DFT results

- Hf2Nb2Ga (I4/mmm): r2SCAN+SOC density of states N(E) averaged over approximately E_F ± 0.2 eV 0.858 states/eV per atom
- Au₃Sr₂Ge (R3̄m), +1.5% biaxial strain in the (0001) plane, other dimensions held: r2SCAN-L density of states N(E) averaged over approximately E_F ± 0.2 eV 0.417 states/eV per atom, energy relative to the unstrained structure 3.546 meV atom⁻¹, mean in-plane stress σ_∥ (positive = tensile) 1.980 GPa